First-principles data

We ran r2SCAN meta-GGA on TaNb3Pt2Si4 [Cm] (on the lattice of TaNb3Ni2Si4) and found that its N(E) within ~0.2 eV of EF is 0.281 states/eV per atom.
We ran DFT (PBEsol) on Ta2Nb2Ni5 [Immm, No. 71] and found that its N(E) within ~0.2 eV of EF is 0.940 states/eV per atom.